Calculated properties

pristine β-Ga2O3(010), surface O atom (bonded to 2 Ga, and to Ge of the adsorbate; level with the adsorbate-free surface's top heavy atom) beside reacted GeH4 (split into GeH3 (on O) and H (on Ga)), at a coverage of 0.73/nm²; r2SCAN on r2SCAN+rVV10 geometries (remark: the surface is metastable, as it has a lower form; other products may be lower); ground-state Bader charge of O: -1.29 e; final-state partial charge on O from Bader analysis, including the charge of the core hole: -0.79 e
non-crystalline HfO2 carrying 6.7 OH per nm² of surface, surface O atom (bonded to Hf, and to Ge of the adsorbate; accepting an H bond from O; level with the adsorbate-free surface's top heavy atom) beside reacted GeCl4 (split into Cl3Ge (on O) and Cl (on Hf)), at a coverage of 0.84/nm²; r2SCAN on r2SCAN+rVV10 geometries (remark: one small patch, and a learned potential made the glass; other products may be lower); ground-state Bader charge of O: -1.26 e; final-state partial charge on O from Bader analysis, including the charge of the core hole: -0.76 e
hexagonal La2O3 (P-3m1), Al on La's site next to Y on La's site, charge 0, atom: O with 1 Al at 1.79 Å, 2 La at 2.49 to 2.51 Å and 1 Y at 2.60 Å, 1.8 Å from the defect; r2SCAN meta-GGA; ground-state Bader charge of O: -1.53 e; change in O Bader charge relative to the perfect crystal: -0.17 e
ordered Hf0.5Zr0.5O2 (Pc), tantalum–vacancy defect pair (Ta(Hf)–V(O)), +3 charge state, polar o-phase, Hf and Zr ordered on alternate (001) planes, O site with O–Hf = 2.13–2.25 Å (×2) and O–Zr = 2.13–2.26 Å (×2); r2SCAN meta-GGA; mean Bader charge on 2 O atoms at 1.7 Å from the defect centre: -1.31 e; Bader charge of one O atom 1.9 Å from the defect center: -1.27 e; mean Bader charge on 3 O atoms at 2.9 Å from the defect centre: -1.32 e; Bader charge of one Zr atom 2.9 Å from the defect center: 2.65 e; mean net Bader charge of 2 oxygen atoms located 3.1 Å from the center of the defect (algebraically lower of 2 site types there): -1.33 e; Bader charge of one O atom 3.1 Å from the defect center (higher value of the 2 types at that distance): -1.28 e